First-principles data

Rb2ZrBr3Cl3 (Fmm2) / PBEsol / mean electronic dielectric constant ε∞: 3.355 / directionally averaged long-wavelength refractive index: 1.832
rock-salt CaSe (Fm-3m) / PBEsol / mean electronic dielectric constant ε∞: 5.842 / directionally averaged long-wavelength refractive index: 2.417 / optical anisotropy Δn (ne − no): 0.000; vs measured: electronic permittivity = 5.1 (rock-salt), refractive index = 2.274 (B1, at 589 nm)
Rb2SnBr2Cl4 (I4/mmm) / PBEsol / mean electronic dielectric constant ε∞: 3.159 / directionally averaged long-wavelength refractive index: 1.777
Cu3AlIn2Se6 (C2) / r2SCAN+D3(BJ) (remark: doubtful) / mean electronic dielectric constant ε∞: 7.414 / directionally averaged long-wavelength refractive index: 2.723
Na2LaSbTe2S2 (P2/m) / PBEsol / mean electronic dielectric constant ε∞: 9.030 / directionally averaged long-wavelength refractive index: 3.005
Rb2Li2ThO4 (C2/m) / LDA / mean electronic dielectric constant ε∞: 3.474 / directionally averaged long-wavelength refractive index: 1.864
Cd2HgC3N6 (C2/m) / PBEsol / mean electronic dielectric constant ε∞: 5.289 / directionally averaged long-wavelength refractive index: 2.300
Sn2ZnO3 (Pmmn) / SOGGA / mean electronic dielectric constant ε∞: 6.955 / directionally averaged long-wavelength refractive index: 2.637
KZrO3 (C2/m) / PBEsol / mean electronic dielectric constant ε∞: 3.961 / directionally averaged long-wavelength refractive index: 1.990
NaAu3TiTe4 (P-43m) / PBEsol (remark: doubtful) / mean electronic dielectric constant ε∞: 10.62 / directionally averaged long-wavelength refractive index: 3.259
CaMg2Hg3O6 (C2/m) / PBEsol / mean electronic dielectric constant ε∞: 4.915 / directionally averaged long-wavelength refractive index: 2.217
Sr2CuAsO (P2_1/m) / PBEsol (remark: doubtful) / mean electronic dielectric constant ε∞: 8.898 / directionally averaged long-wavelength refractive index: 2.983
CuCd2AlS4 (I-4) / PBEsol (remark: doubtful) / mean electronic dielectric constant ε∞: 6.872 / directionally averaged long-wavelength refractive index: 2.621
Ra2LuSbO6 (Fm-3m) / PBEsol / mean electronic dielectric constant ε∞: 4.530 / directionally averaged long-wavelength refractive index: 2.128 / optical anisotropy Δn (ne − no): 0.000
BaCdOS (P6_3mc) / HLE16 / mean electronic dielectric constant ε∞: 3.797 / directionally averaged long-wavelength refractive index: 1.949 / optical anisotropy Δn (ne − no): -0.144
Rb3K2CuP2 (R-3m) / PBEsol (remark: doubtful) / mean electronic dielectric constant ε∞: 6.142 / directionally averaged long-wavelength refractive index: 2.478
BaTeI (Immm) / EV93 / mean electronic dielectric constant ε∞: 4.367 / directionally averaged long-wavelength refractive index: 2.090
CsRbH2BrCl3 (C2) / PBEsol / mean electronic dielectric constant ε∞: 2.635 / directionally averaged long-wavelength refractive index: 1.623
Cu2BiSbS2F4 (Amm2) / PBEsol / mean electronic dielectric constant ε∞: 6.325 / directionally averaged long-wavelength refractive index: 2.515
MgSnZn2O4 (Cm) / SG4 / mean electronic dielectric constant ε∞: 5.660 / directionally averaged long-wavelength refractive index: 2.379
TiAuAl (F-43m) / EV93 (remark: doubtful) / mean electronic dielectric constant ε∞: 25.10 / directionally averaged long-wavelength refractive index: 5.010
Na3Ag2AuC6 (C2/m) / PBEsol / mean electronic dielectric constant ε∞: 4.513 / directionally averaged long-wavelength refractive index: 2.124
B4AsP3 (P-43m) / PBEsol (remark: doubtful) / mean electronic dielectric constant ε∞: 9.541 / directionally averaged long-wavelength refractive index: 3.089
Hf2ZrSnO8 (P-42m) / PBEsol / mean electronic dielectric constant ε∞: 5.260 / directionally averaged long-wavelength refractive index: 2.293 / optical anisotropy Δn (ne − no): 0.005
ordered NaBr0.25Cl0.75 (Pm-3m) / PBEsol / mean electronic dielectric constant ε∞: 2.656 / directionally averaged long-wavelength refractive index: 1.630 / optical anisotropy Δn (ne − no): 0.000
MgGaAlO4 (Imma) / AK13 / mean electronic dielectric constant ε∞: 2.949 / directionally averaged long-wavelength refractive index: 1.717
ordered BeSn0.5Si0.5As2 (I-4) / PBEsol (remark: doubtful) / mean electronic dielectric constant ε∞: 12.36 / directionally averaged long-wavelength refractive index: 3.515
ordered BeSnP0.5As1.5 (C2) / PBEsol (remark: doubtful) / mean electronic dielectric constant ε∞: 12.97 / directionally averaged long-wavelength refractive index: 3.602
RbKCdO2 (I4mm) / SOGGA / mean electronic dielectric constant ε∞: 3.218 / directionally averaged long-wavelength refractive index: 1.794
Sc3In2Ga2N7 (R3m) / PBEsol / mean electronic dielectric constant ε∞: 9.250 / directionally averaged long-wavelength refractive index: 3.041
Ca3SiN3 (R-3) / PBEsol (remark: doubtful) / mean electronic dielectric constant ε∞: 7.962 / directionally averaged long-wavelength refractive index: 2.822
Ca3Ag3As2P (P-62m) / PBEsol (remark: doubtful) / mean electronic dielectric constant ε∞: 24.70 / directionally averaged long-wavelength refractive index: 4.970